Computed values

We ran r2SCAN meta-GGA on a Zn atom (bonded to 4 O; 3.67 Å from the defect) at an O vacancy holding one H (charge +1; as H on metal; the missing O was bonded to 4 In; nearest metals In at 2.1 Å, In at 2.2 Å, In at 2.2 Å, In at 2.4 Å and Zn at 3.5 Å) in amorphous indium zinc oxide with an atomic In:Zn ratio of 1:1 (remark: such values missed their lab check; a learned potential made the glass) and found that its QCC C_Q for Zn-67 is 22.2 MHz and its asymmetry ηQ of the quadrupole coupling tensor is 0.82.